With r²SCAN, we obtain for the Zr-Si pair (ZrAl–SiAl) in AlN (most stable geometry for each charge state) (remark: not checked against measurements) a donor level (1+/0) above E_v of 4.11 eV, a ∂(ε(+1/0) − E_VBM)/∂P of 6 meV/GPa and a pressure coefficient of E_C − ε(+1/0) of 36 meV/GPa.

Calculations on interstitial Ti inside the layer of free-standing monolayer TiS3 with dielectric-dependent range-separated hybrid r2SCAN (remark: depends on the cell's size; the same atoms are lower as another defect; such values missed their lab check) yield a double donor level (2+/1+) above E_v of 0.43 eV, a double donor level (2+/1+) below E_c of 1.08 eV and a charge-state transition energy E(+2/+1) on the absolute vacuum scale of -5.60 eV.

Calculations on As on O's site in alpha-Al2O3 in R-3c (net spin 1 μB at charge +4 and 0 μB at charge +3) with DD-r2SCAN (remark: it has rearranged away from the named sites; an unsure charge correction) yield a transition level (4+/3+) above E_v of 4.12 eV and a transition level (4+/3+) below E_c of 6.03 eV.

Calculations on Ru on Si's site in 3C-SiC in F-43m (net spin 1 μB at charge +1 and 0 μB at charge 0) with HSE yield a donor level (1+/0) above E_v of 0.80 eV and a donor level (1+/0) below E_c of 1.43 eV.